Computed values

When the O_i-W_In associate in bixbyite In2O3 (charge +3, on the In site with 6 O at 2.13 to 2.23 Å, atom: In with 6 O at 2.08 to 2.39 Å, 3.4 Å from the defect) is calculated with r2SCAN, the ground-state q_Bader(In) is 1.93 e and the In Bader charge variation ΔQ with respect to the perfect lattice is 0.00 e.

We ran transition-state theory on r2SCAN+rVV10 on 1,3-dimethylimidazol-2-ylidene adsorbed on clean (0001) surface of ruthenium (in-plane cell area 1.01 nm²) and found that its molecular desorption activation energy from the local Arrhenius slope at 250 °C is 3.12 eV, its base-10 logarithm of the Arrhenius A factor for non-dissociative desorption in s⁻¹ at 250 °C is 19.6, its 150 °C rate constant for desorption as the intact molecule, as log10(k/s⁻¹) is -17.5, its 250 °C rate constant for desorption as the intact molecule, as log10(k/s⁻¹) is -10.4, its 350 °C rate constant for desorption as the intact molecule, as log10(k/s⁻¹) is -5.6 and its 450 °C rate constant for desorption as the intact molecule, as log10(k/s⁻¹) is -2.2.

We ran HSE06 on r2SCAN geometries on an In atom (neighbours O at 2.10, 2.11, 2.12, 2.14 and 2.23 Å; nearest metal Ga at 2.94 Å; 2.54 Å from the defect) at an O vacancy (charge +1; the missing O was bonded to 2 In, 1 Ga and 1 Zn; nearest metals Ga at 1.7 Å, Zn at 2.0 Å, In at 2.5 Å, In at 2.9 Å and Ga at 3.2 Å) in InGaZnO4 (amorphous, low density, 5.53 g/cm³) (remark: a learned potential made the glass; this form is never the stable one in HSE06) and found that its s-projected atomic spin population (PAW sphere) is 0.004 electrons, its p-electron spin moment of the atom within its PAW sphere is 0.003 electrons and its d-orbital spin population in the atom's PAW sphere is 0.004 electrons.

We ran LDA on Cd-doped m-Hf0.5Zr0.5O2 (P21/c), 6.25 cat% Cd, with 3.12% compensating O vacancies (fully relaxed, single Hf15Zr15Cd2O62 SQS) (remark: not checked against measurements) and found that its calculated band gap Eg (counting any defect levels) is 3.47 eV.